First-principles data

Task: estimate the DFT-PBEsol result for the rearranged defect that began as N on Al's site in Ni5Al3 (space group Cmmm) (begun on the 4j Al site, with the a axis shorter than b) (remark: not checked against measurements; a host atom left its site as it relaxed).
Answer: E_f − E_f,min for N sites, Ni-rich limit bounded by zero native defect formation energy 0.83 eV, E_f − E_f,min for N sites, Al-rich limit bounded by zero native defect formation energy 1.40 eV and defect formation energy relative to the lowest-energy N site, with chemical potentials halfway between their extremes 1.12 eV

Task: estimate the DFT-r2SCAN result for N at a vacancy of Cu near Cu on Al's site in monoclinic CuAl (space group C2/m) (replacing one 2d Al atom, cell with β = 125°) (remark: not checked against measurements; a lower pair with a displaced host atom isn't counted; probably only metastable against splitting into two defects).
Answer: E_f − E_f,min for N sites, Cu-rich limit bounded by zero native defect formation energy 0.65 eV, E_f − E_f,min for N sites, Al-rich limit bounded by zero native defect formation energy 1.56 eV and defect formation energy relative to the lowest-energy N site, with chemical potentials halfway between their extremes 1.11 eV

Q: What does RPBE give for the N interstitial adjacent to a Ca vacancy in rhombohedral CaSi2 (space group R-3m) (in a hole beside the vacant site) (remark: not checked against measurements; probably only metastable against splitting into two defects)?
A: The E_f − E_f,min for N sites, Ca-rich limit bounded by zero native defect formation energy is 2.90 eV, the E_f − E_f,min for N sites, Si-rich limit bounded by zero native defect formation energy is 0.64 eV and the defect formation energy relative to the lowest-energy N site, with chemical potentials halfway between their extremes is 1.77 eV.

Task: estimate the RPBE result for the N interstitial adjacent to a Hf vacancy in tetragonal Al3Hf (space group I4/mmm) (D022 structure) (remark: not checked against measurements).
Answer: E_f − E_f,min for N sites, Al-rich limit bounded by zero native defect formation energy 0.10 eV, E_f − E_f,min for N sites, Hf-rich limit bounded by zero native defect formation energy 2.26 eV and defect formation energy relative to the lowest-energy N site, with chemical potentials halfway between their extremes 1.18 eV

Task: estimate the RPBE result for interstitial N next to a vacancy of Y in Al3Y (space group P63/mmc) (remark: not checked against measurements; only metastable, as the same atoms are lower as a pair).
Answer: E_f − E_f,min for N sites, Al-rich limit bounded by zero native defect formation energy 0.50 eV, E_f − E_f,min for N sites, Y-rich limit bounded by zero native defect formation energy 3.57 eV and defect formation energy relative to the lowest-energy N site, with chemical potentials halfway between their extremes 2.04 eV

Q: What does DFT-PBEsol give for the N interstitial adjacent to an Al vacancy in hexagonal Al5W (space group P6322) (vacancy on the 2d Al site) (remark: not checked against measurements; probably only metastable against splitting into two defects)?
A: The E_f − E_f,min for N sites, Al-rich limit bounded by zero native defect formation energy is 2.60 eV, the E_f − E_f,min for N sites, W-rich limit bounded by zero native defect formation energy is 2.11 eV and the defect formation energy relative to the lowest-energy N site, with chemical potentials halfway between their extremes is 2.35 eV.

Q: What does RPBE give for interstitial N next to a vacancy of Al in Al2Ti (space group Cmmm) (vacancy on the 4j Al site, with the a axis shorter than b) (remark: not checked against measurements)?
A: The E_f − E_f,min for N sites, Al-rich limit bounded by zero native defect formation energy is 1.46 eV, the E_f − E_f,min for N sites, Ti-rich limit bounded by zero native defect formation energy is 0.76 eV and the defect formation energy relative to the lowest-energy N site, with chemical potentials halfway between their extremes is 1.11 eV.